Task: estimate the HISS result for Sn$_{4}$AuSb (001) (space group C2/c, No. 15) (t$_{film}$ = 11.8 Å).
Answer: computed band gap 0.00 eV